DFT (r2SCAN) run on In-Ga-O in the amorphous phase (In:Ga at. ratio 3:1), In atom (bonded to 7 O; to 6 O without the defect; 3.57 Å from the defect) at an O vacancy with one H 2.3 Å away (charge -1; as H on metal; the missing O was bonded to 3 In; the metals nearest to the vacant site are In at 1.3 Å, In at 2.0 Å, In at 2.5 Å, In at 3.7 Å and In at 3.8 Å) (remark: not checked against measurements; a learned potential made the glass; the structure isn't a minimum in HSE06; it may ionize in a larger cell; metals trap two of the electrons, and in HSE06 such forms are almost never as stable as charge +1; without the cell's charged background, about 0.2 eV higher per unit of positive charge; with the core hole its sign may differ) finished: initial-state In 1s binding-energy shift (relative to its element's mean in the defect-free film) = 0.40 eV, initial-state In 1s binding-energy shift (relative to the same atom without the defect) = 0.12 eV